Calculated properties

gas-phase dissociative ionization e⁻ + AlF3(NHMe2) → AlF3 + HNMe2⁺ + 2 e⁻ by PBE0-D3(BJ)//ωB97X-D3(BJ) (remark: not checked against measurements) => E$_{th}$ (thermochemical, 0 K) 9.96 eV